Computed values

| Compound | Symmetry | System | Functional | Remark | Result |
|---|---|---|---|---|---|
| Ta2NbNi3Al6 | Cm | neutral Ta vacancy (next to 7 Al, 5 Ni and 2 Ta), 36-atom cell | vdW-DF2 | - | mean density of states in a window of roughly ±0.4 eV centred on E_F 0.645 states/eV per atom |
| InZn12 | C2/m | - | hybrid DFT (HSE06) | - | mean density of states in a window of roughly ±0.4 eV centred on E_F 0.293 states/eV per atom |
| CoFe2Ni3Pt2 | P4mm | cobalt-site rhodium (Rh_Co), site fraction 1/4 | DFT (r2SCAN) | - | mean density of states in a window of roughly ±0.4 eV centred on E_F 0.629 states/eV per atom; spin polarization near the Fermi level -48.68 %; total spin magnetic moment of the cell 42.75 μB; maximum spin magnetic moment on a single atom 3.237 μB |
| Al7Cu2Hf3 | C2/m | copper-site palladium (Pd_Cu), site fraction 1/6 | hybrid DFT (HSE06) | - | mean density of states in a window of roughly ±0.4 eV centred on E_F 0.266 states/eV per atom |
| C6Mn23 | Fm-3m | manganese-site cobalt (Co_Mn) (3-fold site), site fraction 1/23 | DFT-PBEsol | doubtful | mean density of states in a window of roughly ±0.4 eV centred on E_F 1.133 states/eV per atom; spin polarization near the Fermi level 5.36 %; total spin magnetic moment of the cell 8.404 μB; maximum spin magnetic moment on a single atom 1.812 μB |
| Bi3In13 | Amm2 | neutral bismuth-site vacancy (V_Bi) (next to 2 Bi and 10 In), 32 atoms/cell | DFT (LDA) | - | mean density of states in a window of roughly ±0.4 eV centred on E_F 0.465 states/eV per atom |
| Al4CuIrRu2 | P4/mmm | neutral copper antisite on the ruthenium site (Cu_Ru) (site 2 of 2), 32 atoms/cell | DFT-PBEsol | - | mean density of states in a window of roughly ±0.4 eV centred on E_F 0.328 states/eV per atom |
| Ag4Co3Cu5 | P3m1 | copper-site cadmium (Cd_Cu) (site 2 of 5), doped with 5% cadmium | DFT (r2SCAN) | - | mean density of states in a window of roughly ±0.4 eV centred on E_F 0.462 states/eV per atom; spin polarization near the Fermi level -43.37 %; total spin magnetic moment of the cell 22.45 μB; maximum spin magnetic moment on a single atom 2.066 μB |
| Hf2P4ScY | P2/m | phosphorus-site arsenic (As_P) (next to 3 Hf, 1 Sc and 2 Y), site fraction 1/16 | DFT-PBEsol | - | mean density of states in a window of roughly ±0.4 eV centred on E_F 0.331 states/eV per atom |
| AuSe5Y6 | C2/m | selenium-site phosphorus (P_Se) (site 3 of 3), doped with 20% phosphorus | DFT (r2SCAN) | - | mean density of states in a window of roughly ±0.4 eV centred on E_F 0.407 states/eV per atom |
| In2Mg6Zn | P-62m | magnesium-site copper (Cu_Mg) (12-fold site), site fraction 1/18 | rev-vdW-DF2 | - | mean density of states in a window of roughly ±0.4 eV centred on E_F 0.376 states/eV per atom |
| CoSe2Ti3Zr3 | P-62m | selenium-site chlorine (Cl_Se), doped with 25% chlorine | r2SCAN+rVV10 | - | mean density of states in a window of roughly ±0.4 eV centred on E_F 0.717 states/eV per atom |